Simulation summary

* tin silicide (SnSi5) [P3m1, No. 156]: LDA V/N 21.9 Å³ per atom
* Zr2TaIr intermetallic [P42/mmc, No. 131]: HSE06 DOS near EF (about ±0.2 eV) 0.805 states/eV per atom